According to r²SCAN, an O atom (bonded to 1 Ga and 3 Zn; 3.62 Å from the defect) at interstitial H (charge +1; as a hydroxyl; nearest metals In at 2.4 Å, In at 2.7 Å, Zn at 2.8 Å, Ga at 2.8 Å and In at 2.9 Å) in amorphous-phase InGaZnO4 (remark: such values missed their lab check; a learned potential made the glass) has an oxygen-17 quadrupolar coupling C_Q of -2.47 MHz and an electric-field-gradient (EFG) asymmetry η of 0.67.